Computed values

trigonal Ga4AlBSb6 in P3m1; PET-MAD-S 1.6 (machine-learned potential); E_f: -0.07 eV/atom
monoclinic InGaB3As5 in Cm; r2SCAN; E_f: -0.02 eV/atom